Computed values

HSE06 gives a Hf interstitial defect in diamond cubic Si (charge 0, spin 1, about C3v symmetry, nucleus: Hf with 10 Si at 2.47 to 2.82 Å, part of the defect and with the most spin) (remark: the ground state is unsure; sensitive to the k-mesh) a Voronoi atomic spin population ρ of 0.505 electrons, a PAW-sphere s spin population of the atom of 0.003 electrons, a l = 1 component of the spin population in the atom's PAW sphere of 0.003 electrons and an integrated d spin density inside the atomic PAW sphere of 0.375 electrons.
r2SCAN on HSE06 geometries predicts that substitutional Mn on the Hf site in monoclinic HfO<sub>2</sub> (No. 14) (charge -2, spin 5/2, about C1 symmetry, nucleus: O with 2 Hf at 1.98 to 1.99 Å and 1 Mn at 2.24 Å, 2.24 Å from the atom with the most spin) has a Voronoi atomic spin population ρ of 0.047 electrons.
r2SCAN on HSE06 geometries predicts that a C-site vacancy in 4H-CSi (No. 186) (4H polytype, charge -1, spin 1/2, on the quasi-cubic site of C, about Cs symmetry, nucleus: Si with 3 C at 1.95 to 2.07 Å and 1 Si at 2.55 Å, 2.77 Å from the atom with the most spin) has a Voronoi atomic spin population ρ of 0.107 electrons.
DD-PBE0 on HSE06 geometries predicts that a complex of substitutional Ge on the Si site and substitutional Ge on the Si site in alpha-quartz O<sub>2</sub>Si (charge -1, spin 1/2, about C1 symmetry, nucleus: Ge with 4 O at 1.79 to 1.92 Å, part of the defect and with the most spin) (remark: this charge is never the stable one) has a Voronoi atomic spin population ρ of 0.424 electrons.
r2SCAN on HSE06 geometries gives a complex of substitutional P on the Si site and substitutional C on the Si site in β-N<sub>4</sub>Si<sub>3</sub> (No. 176) (charge 0, spin 1/2, about C1 symmetry, nucleus: Si with 4 N at 1.72 to 1.74 Å, 2.52 Å from the atom with the most spin) a Voronoi atomic spin population ρ of 0.034 electrons.